Formula & Space group & Functional & Result \\
\hline
NiAg4Cu2 & I4/mmm, tetragonal & SevenNet-0 (machine-learned potential) & shear modulus (Hill average) 23.04 GPa; Young's modulus (Hill average) 63.95 GPa; elastic constant C11 126.5 GPa; elastic constant C12 73.74 GPa; elastic constant C13 90.48 GPa; elastic constant C33 98.42 GPa \\
GaAlAs2 & P21/m & PET-OMAD-S (machine-learned potential) & shear modulus (Hill average) 29.96 GPa; Young's modulus (Hill average) 76.99 GPa; Poisson's ratio (Hill average) 0.285; Vickers hardness (empirical estimate) 4.525 GPa; longitudinal speed of sound in a polycrystal 4.766 km/s; transverse speed of sound in a polycrystal 2.615 km/s \\
Ti3Co2Ir3 & P-62m, hexagonal & PBEsol & shear modulus (Hill average) 86.59 GPa; Young's modulus (Hill average) 232.7 GPa; elastic constant C11 411.7 GPa; elastic constant C12 226.0 GPa; elastic constant C13 162.5 GPa; elastic constant C33 338.2 GPa \\
BeCdHg3S5 & R3m & SevenNet-l3i5+D3(BJ) (machine-learned potential) & shear modulus (Hill average) 9.53 GPa; Young's modulus (Hill average) 27.17 GPa; elastic constant C11 67.68 GPa; elastic constant C12 56.13 GPa; elastic constant C13 48.43 GPa; elastic constant C33 121.7 GPa \\
Nb2Mo & I4/mmm, tetragonal & PET-OMAD-S (machine-learned potential) & shear modulus (Hill average) 53.50 GPa; Young's modulus (Hill average) 146.0 GPa; elastic constant C11 288.2 GPa; elastic constant C12 129.4 GPa; elastic constant C13 124.0 GPa; elastic constant C33 286.0 GPa \\
SrVP2O8 & C2/m, monoclinic & PET-OMat-S (machine-learned potential) & shear modulus (Hill average) 45.75 GPa; Young's modulus (Hill average) 112.6 GPa; Poisson's ratio (Hill average) 0.231; longitudinal speed of sound in a polycrystal 6.189 km/s; transverse speed of sound in a polycrystal 3.662 km/s; elastic Debye temperature 509.4 K \\
LiInO2 & I-42d & MACE-MPA-0 (machine-learned potential) & shear modulus (Hill average) 23.69 GPa; Young's modulus (Hill average) 62.95 GPa; elastic constant C11 68.02 GPa; elastic constant C12 54.00 GPa; elastic constant C13 55.75 GPa; elastic constant C33 92.93 GPa \\
ordered Sn0.25Ge0.75O2 & Cmmm, orthorhombic & PET-OMAD-S (machine-learned potential) & shear modulus (Hill average) 109.1 GPa; Young's modulus (Hill average) 279.3 GPa; Poisson's ratio (Hill average) 0.280; longitudinal speed of sound in a polycrystal 7.485 km/s; transverse speed of sound in a polycrystal 4.138 km/s; elastic Debye temperature 635.3 K \\